First-principles data

When the hydrogen-silicon pair (Hᵢ–Si_{C}) in 4H-SiC (at a hexagonal (h) C lattice site, total spin moment 1 μB in the 0 charge state and 0 μB in the -1 charge state, a metastable rather than ground state in the -1 charge state) is calculated with DD-r²SCAN (remark: one charge is never the lowest (negative U)), the transition level above valence band (0/-1) is 1.93 eV and the transition level below conduction band (0/-1) is 1.57 eV.